Computed values

Compound; Space group; Theory; Average volume per atom [Å3/atom]
BaSrPb2O6; No. 225; LDA; 15.0
ScIn3O6; No. 8; GGA-PBEsol; 12.8
Ti2CdSi; No. 47; r²SCAN; 16.4
Li3Ag3SbAs; No. 156; GGA-PBEsol; 18.4